First-principles data

Task: estimate the hybrid DFT (HSE06) result for an atomically thin sheet of 2H-WSSe (1-layer-thick film) (remark: doubtful).
Answer: ionization potential 6.17 eV

Task: estimate the DFT-PBE result for a (010) film of HfZrSi2 (about 11 Å thick (on the ordered crystal's own axes), with Ta for the outermost Zr).
Answer: density of states within about 0.2 eV of the Fermi level 0.659 states/eV per atom

Task: estimate the DFT-PBEsol result for As substituting for Si (14-fold site) in TiTaSi4 in F222 (1 in 24).
Answer: density of states within about 0.4 eV of the Fermi level 0.294 states/eV per atom

Task: estimate the PET-OMAD-S (machine-learned potential) result for rhombohedral Ta3CP2 in R32.
Answer: bulk modulus 230 GPa

Q: What does DFT-PBEsol give for a (11-20) slab of trigonal GaAlN2 in P3m1 (7.9 Å thick film)?
A: The electron affinity is 3.61 eV.

Q: What does DFT-PBEsol give for a neutral vacant Mg site in cubic Mg3Sb2P4 in P-43m (36 atoms/cell)?
A: The density of states within about 0.4 eV of the Fermi level is 0.285 states/eV per atom.

Task: estimate the DFT-PBEsol result for Al at the Cu position in tetragonal CuTi2S4 in I41/amd (1 of 4 replaced).
Answer: lattice constant a 7.008 Å, lattice constant c 9.909 Å, mean distance from the doped site to its 4 nearest neighbours 2.248 Å and change in volume per atom 1.101 %

Task: estimate the optB88-vdW result for orthorhombic Ti2ZrTaGe4Si4 in C222.
Answer: density of states within about 0.4 eV of the Fermi level 0.321 states/eV per atom and energy of mixing from TiTaGe2Si2 and TiZrGe2Si2 in the F222 structure -4.237 meV/atom

Task: estimate the DFT-PBE result for a (110) slab of cubic BaPbSO6 in F-43m (5.9 Å thick film) (remark: doubtful: the cells may differ in a second way, such as a distortion that only some of them made, so their differences needn't come from the stated change).
Answer: density of states within about 0.2 eV of the Fermi level 1.359 states/eV per atom

Task: estimate the DFT (r2SCAN) result for Na4SiGeS6 in Cm.
Answer: hole mass (harmonic mean over directions) 1.546 m_e

Task: estimate the PBE+D3(BJ) result for Bi3SbS3Te3 in Pm.
Answer: formation energy -0.32 eV/atom

Q: What does DFT-PBEsol give for a (110) slab of orthorhombic FeCoB in Fmmm (5.3 Å thick film)?
A: The mean distance to the nearest neighbour is 2.029 Å, the distance between the film's outermost nuclei is 4.629 Å and the shortest distance between two atoms is 1.961 Å.

Q: What does DFT-PBEsol give for orthorhombic KNaAlGaTe4 in I222?
A: The mean distance from Ga to its 4 nearest neighbours is 2.651 Å.

Q: What does DFT-PBE give for a (001) slab of face-centered cubic elemental silver (8.3 Å thick film)?
A: The density of states within about 0.2 eV of the Fermi level is 0.279 states/eV per atom.

Q: What does DFT-PBE give for a (110) slab of zinc-blende indium(III) antimonide in F-43m (13.7 Å thick film)?
A: The electron affinity is 3.79 eV.
Measurements on the (110) surface of InSb (F-43m) find an electron affinity of 4.59 eV (single crystal, (110) face, photoelectric threshold minus gap).

Q: What does vdW-DF-C09 give for a (100) slab of monoclinic Ti2GeSi3 in C2 (4.2 Å thick film)?
A: The work function is 4.22 eV.

Q: What does r2SCAN+D4 give for the (001) surface of rock-salt InN in Fm-3m (14.0 Å film)?
A: The work function is 4.28 eV.

Task: estimate the DFT-PBE result for neutral Al on the Ga site in tetragonal GaAlP2 in P-4m2 (32-atom host supercell, chemical potentials taken from the elemental phases).
Answer: formation energy -0.42 eV

Q: What does PBE+D3(BJ) give for monoclinic Bi4S5Te in C2/m?
A: The hole mass (harmonic mean over directions) is 0.340 m_e.

Task: estimate the r2SCAN+rVV10 result for a (001) slab of monoclinic MoCrSi2 in P21 (14.1 Å thick film).
Answer: density of states within about 0.2 eV of the Fermi level 0.767 states/eV per atom

Q: What does DFT-PBE give for a neutral Br self-interstitial in matlockite-type BaFBr (24 atoms/cell) (remark: doubtful)?
A: The net spin moment of the cell is 0.333 μB and the largest spin moment on one atom is 0.148 μB.

Q: What does DFT-PBEsol give for Sn at the Al position in tetragonal Mo2CuNiAl8 in P4/mmm (1 of 16 replaced)?
A: The density of states within about 0.4 eV of the Fermi level is 0.201 states/eV per atom.

Q: What does HSE06@PBE give for orthorhombic K2AgBi in Cmcm?
A: The computed band gap is 1.17 eV.

Task: estimate the PET-MAD-S 1.6 (machine-learned potential) result for a neutral vacant Ba site in trigonal Ba3C in P-31m (Ba-rich limit, 24-atom supercell).
Answer: formation energy 1.44 eV

Task: estimate the DFT-PBEsol result for orthorhombic Pb2GeSiO8 in Pmmm.
Answer: volume 11.5 Å³/atom

Q: What does DFT-PBEsol give for a (010) slab of orthorhombic In3P2Sb in Imm2 (12.9 Å thick film)?
A: The electron affinity is 4.15 eV.

Q: What does DFT-PBE give for the (111) surface of diamond cubic Si in Fd-3m (12.5 Å film, hydrogen-capped)?
A: The ionization potential is 4.78 eV.

Task: estimate the hybrid DFT (HSE06) result for a (100) slab of paratellurite (tellurium dioxide) (9.6 Å thick film).
Answer: computed band gap 3.86 eV
When bulk TeO2 (α, P41212) is measured, the optical gap is 3.75 eV.

Q: What does DFT (LDA) give for a (110) slab of chalcopyrite copper indium diselenide in I-42d (4.1 Å thick film)?
A: The computed band gap is 1.34 eV.
When bulk CuInSe2 (chalcopyrite, I-42d) is measured, the band gap is 1.01 eV (300 K).

Task: estimate the DFT-PBE result for a (110) slab of tetragonal CoPtAl2 in P4/mmm (8.5 Å thick film).
Answer: surface energy 1.39 J/m2

Q: What does r2SCAN+rVV10 give for the (010) surface of WMo2 in Cmmm (19.8 Å film)?
A: The work function is 4.83 eV.

Q: What does DFT-PBE give for an atomically thin sheet of BiSbSeTe2?
A: The hole mass (harmonic mean over directions) is 0.563 m_e.